Computed values

According to HSE, Br_N (site 1 of 2) in orthorhombic ZnSiN₂ (space group #33) (6.25% Br substitution) has a lattice parameter along the a axis of 5.344 angstrom, a b-axis lattice constant of 6.377 angstrom, a cell length c of 5.131 angstrom and a relative change in mean atomic volume of 6.089 %.

At the GGA-PBEsol level, Fe_Ni in Co2 Ge2 Ni1 Pd1 (space group #156) (1/6 substitution) shows a substitutional energy of 0.66 eV.

At the PBEsol+DMFT level, Ti_Ca in Ba1 Ca2 Mg9 (space group #166) (25% Ti substitution) shows a maximum PM-phase persistent d-shell moment of 1.670 μ_B and a maximum equal-time d-shell moment of 2.155 μ_B.

According to GGA-PBEsol, Ge substituting for Sc in rock-salt ScSe (space group Fm-3m) (1 in 16) has a substitutional energy of 3.31 eV.

At the optB88-vdW level, CuIn4AlSe8 (space group P-42m) shows a bulk modulus B_0 of 33 GPa.

According to BEEF-vdW, Sn_Mg in Ba2 Mg1 O6 Ru1 (space group #225) (1/4 substitution) (remark: not the ground state) has a mean density of states in a window of roughly ±0.4 eV centred on E_F of 0.296 states/eV per atom, a spin polarisation in the vicinity of the Fermi level of 82.25 %, a total magnetization of the cell of 10 μ_B and a maximum atom-resolved spin moment of 1.576 μ_B.

According to r²SCAN+rVV10, neutral V_Cd (site 3 of 3) in Cd3 Ga2 Ge1 O8 (space group #8) (vs. pure elements, 28 atoms/cell) has a defect formation enthalpy ΔH_f of 5.77 eV.

At the r²SCAN+D3(BJ) level, Hf2 S6 V1 (space group #148) shows a mean density of states in a window of roughly ±0.2 eV centred on E_F of 0.363 states/eV per atom, a spin polarisation in the vicinity of the Fermi level of 91.82 % and a maximum atom-resolved spin moment of 1.194 μ_B.

According to N12-SX, MgCu2SiS2Se2 (space group Fmm2) has a calculated band gap of 2.56 eV.

At the GGA-PBEsol level, the (110) surface of NiCuAl (space group I4mm) (8.2 Å film) shows an E_surf of 1.64 J/m2.

At the SevenNet-l3i5 (machine-learned potential) level, GaSn2As (space group I-42d) shows a second-order elastic constant C44 of 7.12 GPa, a highest zone-center phonon frequency of the computed cell of 222.7 cm⁻¹, a Poisson's ratio (Voigt–Reuss–Hill average) of 0.414, a Vickers hardness H_V from an empirical formula of 1.034 GPa, a speed of sound (longitudinal, polycrystalline) of 2.964 km s⁻¹ and a polycrystalline transverse sound velocity of 1.138 km s⁻¹.

According to PET-OMat-S (machine-learned potential), Al1 As6 Ga3 In4 N2 (space group #8) has a bulk modulus B_0 of 65 GPa.

At the MACE-MPA-0 (machine-learned potential) level, neutral Hg_Te in Cd1 Hg2 Se1 Te2 (space group #119) (vs. pure elements, 30 atoms/cell) shows a defect formation enthalpy ΔH_f of 1.65 eV.

According to HSE, Fe substituting for Pt (next to 3 S and 3 Se) in a sheet of VPt3S4Se4 (1 in 9) (remark: doubtful: it includes the strain energy of another functional's geometry) has a substitutional energy of 1.26 eV.

According to r²SCAN, the (010) facet of Bi1 Cu1 Sn1 Te3 (space group #11) (t_film = 8.5 Å) has an electron affinity (EA) of 3.82 eV.

At the r²SCAN level, H4 Mg4 P1 Ra4 Sb3 (space group #156) shows an atomic volume of 26.3 A^3/atom.

According to SCAN, C2 V1 W1 (space group #123) has a mean density of states in a window of roughly ±0.4 eV centred on E_F of 0.548 states/eV per atom.

According to GGA-PBEsol, Nb1 Sb1 Ti2 (space group #123) has a θ_D from elastic constants of 402.1 K.

According to HSE, the (110) surface of SrMgLaIn (space group F-43m) (11.2 Å film) has a mean density of states in a window of roughly ±0.2 eV centred on E_F of 0.689 states/eV per atom.

According to r²SCAN+rVV10, La substituting for Sr in Sr2Pd4GeAs3 (space group C222) (1 in 6) has a mean density of states in a window of roughly ±0.4 eV centred on E_F of 0.481 states/eV per atom.

According to r²SCAN+D3(BJ), Cd_Al in Al1 B2 Lu1 O6 (space group #148) (1/4 substitution) (remark: doubtful: it includes the strain energy of another functional's geometry) has a substitutional energy of 7.66 eV.

According to r²SCAN+D3(BJ)-ATM+SOC, Y_Ca in Ca1 O4 Ti2 (space group #63) (1/6 substitution) (remark: doubtful: it includes the strain energy of another functional's geometry) has a substitutional energy of 0.03 eV.

According to HSE, the (001) surface of RuRh2 (space group I4/mmm) (22.7 Å film) has a calculated band gap of 0.00 eV.

At the HSE level, Ti5PtZn2 (space group I4/mmm) (remark: doubtful: it includes the strain energy of another functional's geometry) shows a formation energy of -0.31 eV atom⁻¹.